Calculated properties

With PBE+D3(BJ), we obtain for MgCu2-type CaAl₂ a density of states N(E) averaged over approximately E_F ± 0.4 eV of 0.515 states/eV per atom.
With DFT (LDA), we obtain for a neutral N vacancy in TiN [I4/mmm] (under -4.5% of biaxial strain in the (001) plane, 32-atom cell) a density of states N(E) averaged over approximately E_F ± 0.4 eV of 0.369 states/eV per atom.
With DFT (LDA), we obtain for Bi_Te (site 3 of 3) in HfSeTe [P3m1] (16.7% Bi-doped) a density of states N(E) averaged over approximately E_F ± 0.4 eV of 0.287 states/eV per atom.
With DFT-PBE, we obtain for Si₄GeCSn₂ [Cm] a density of states N(E) averaged over approximately E_F ± 0.4 eV of 0.134 states/eV per atom.
With DFT-PBEsol, we obtain for Si_C in HfNbCN [R3m] (+1.5% (0001) epitaxial strain, dopant fraction 1/7) a density of states N(E) averaged over approximately E_F ± 0.4 eV of 0.329 states/eV per atom.
Calculations on SnGe₂CSi₈ [Cm] with DFT-PBEsol yield a density of states N(E) averaged over approximately E_F ± 0.4 eV of 0.101 states/eV per atom.
With DFT (LDA), we obtain for a neutral Ni vacancy in NiSi2 [Fm-3m] (24-atom cell) a density of states N(E) averaged over approximately E_F ± 0.4 eV of 0.302 states/eV per atom.
Calculations on neutral S_Mo in ZrMoS₄ [Pmma] (supercell size: 24 atoms) with GFN1-xTB (tight binding) (remark: doubtful: it relaxed to a cell whose proportions differ from the given one's by over 8%) yield a density of states N(E) averaged over approximately E_F ± 0.4 eV of 0.477 states/eV per atom.